First-principles data

NaMoTl2F6 (space group Fm-3m) by r2SCAN+rVV10 -> net magnetic moment μ 0.30 μ_B/atom
Co8N (space group Fm-3m), +3% shear strain between [001] and [110] by DFT (PBEsol) -> net magnetic moment μ 1.22 μ_B/atom
iron monoxide (space group P42/mmc) by hybrid DFT (HSE06) (remark: not the ground state; doubtful: it relaxed to a cell whose proportions differ from the given one's by over 8%) -> net magnetic moment μ 2.00 μ_B/atom
Sc2MnAuC (space group P4/mmm), at 4 GPa by r2SCAN+rVV10 (remark: not the ground state) -> net magnetic moment μ 0.61 μ_B/atom
Cu2MnSiSe4 (space group I-42m), -0.8% biaxial strain in the (001) plane by r2SCAN+rVV10 -> net magnetic moment μ 0.62 μ_B/atom
RhAg5 (space group P4/mmm) by DFT (r2SCAN) -> net magnetic moment μ 0.14 μ_B/atom
AgMn2GaTe4 (space group I-42m), on the lattice of AgZn2GaTe4 by hybrid DFT (HSE06) -> net magnetic moment μ 1.25 μ_B/atom
Sm2ZnAl (space group P4/mmm) by DFT (PBEsol) -> net magnetic moment μ 2.99 μ_B/atom
MgV2Te4 (space group C2/m) by hybrid DFT (HSE06) -> net magnetic moment μ 0.57 μ_B/atom
PtMn (space group P4/mmm), +2.25% biaxial strain in the (110) plane, other dimensions held by WC -> net magnetic moment μ 0.00 μ_B/atom
iron monoboride (space group Cmcm) by DFT-LDA -> net magnetic moment μ 0.68 μ_B/atom; vs measured: FeB (Pnma): saturation moment per atom = 0.56 μB (extrapolated to 0 K)
Ca5VO6 (space group C2/m), -2% uniaxial strain along [010] by hybrid DFT (HSE06) (remark: not the ground state) -> net magnetic moment μ 0.25 μ_B/atom
LiOsF6 (space group P312) by hybrid DFT (HSE06) -> net magnetic moment μ 0.38 μ_B/atom
InTiAl2Sb4 (space group I-4) by DFT (r2SCAN) -> net magnetic moment μ 0.12 μ_B/atom
ScVO3 (space group R3c) by hybrid DFT (HSE06) -> net magnetic moment μ 0.40 μ_B/atom
MnGaSn (space group I4mm), +1.5% biaxial strain in the (001) plane by LDA (VWN) -> net magnetic moment μ 0.00 μ_B/atom
Sr2TiRuO6 (space group I4/m), at 5 GPa by TM -> net magnetic moment μ 0.20 μ_B/atom
Co4AgRuAl4 (space group P2/m) by DFT-LDA -> net magnetic moment μ 0.45 μ_B/atom
Ta2AlCo5 (space group C222) by DFT (PBEsol) -> net magnetic moment μ 0.21 μ_B/atom
nickel cyanamide (space group P-6m2), at 8 GPa by B3LYP -> net magnetic moment μ 0.00 μ_B/atom
Fe5S4 (space group I4/m) by hybrid DFT (HSE06) -> net magnetic moment μ 2.00 μ_B/atom
Sr3VO4 (space group P2/c) by PBEsol+U -> net magnetic moment μ 0.00 μ_B/atom
YMn2Ga2C (space group P4/mmm), -3% uniaxial strain along [100], other dimensions held by DFT (r2SCAN) -> net magnetic moment μ 0.87 μ_B/atom
NiInCu2 (space group I-4m2), on the lattice of NiAgCu2 by vdW-DF -> net magnetic moment μ 0.00 μ_B/atom